First-principles data

Ga2ZrTeO8 (P2, No. 3) / DFT (r2SCAN) / calculated electronic band gap: 2.80 eV
LiErO2 (P2_1/c, No. 14) / hybrid DFT (HSE06) (remark: 4f levels left out) / calculated electronic band gap: 5.86 eV
BaThAu4 (P6/mmm), (0001) surface / r2SCAN+rVV10 / workfunction: 1.94 eV
ThP2 (P4/nmm), (111) surface / r2SCAN+rVV10 / workfunction: 3.92 eV
AgCuI2 (P3m1, No. 156) / hybrid DFT (HSE06) / calculated minimum direct band gap: 2.50 eV
BaYS2 (R-3m, No. 166) / DFT (r2SCAN) / volume: 25.9 A^3/atom
Zr2Al5Sn (P4/mmm), (001) surface / DFT (r2SCAN) / surface energy per unit area: 1.31 J/m^2
ZnAl2S4 (Fd-3m), interstitial H / r2SCAN, against HSE06's band edges / interstitial hydrogen donor depth E_C − E_D: 1.13 eV / acceptor energy level E_A measured from the top of the valence band: 2.30 eV / ionisation energy of the defect's deepest level with respect to the closer band edge: 1.13 eV
LaNi4Cd (Pmma, No. 51) / DFT (r2SCAN) / formation energy per atom: -0.21 eV/atom
thenardite-type Cd2SiO4 / hybrid DFT (HSE06) / calculated electronic band gap: 3.25 eV
NaCN2H (Pbcm) / DFT (r2SCAN) / total magnetic moment per atom: 0.00 μB per atom
CsPd2BiSb(001) surface (I4mm, No. 107) / DFT-PBE / surface energy per unit area: 0.20 J/m^2
Pd2B (I4/mcm, No. 140) / DFT-PBE / formation energy per atom: -0.09 eV/atom
RaBaPt (F-43m, No. 216) / r2SCAN+rVV10 / total magnetic moment per atom: 0.00 μB per atom
LaTh3CN3 (Pm-3m, No. 221) / DFT (r2SCAN) / formation energy per atom: -1.38 eV/atom
strained Al11Ga36In1N48:O with ε = +1.5% / HSE (32% exact exchange) / excess energy over the unstrained binary constituents: 12 meV per cation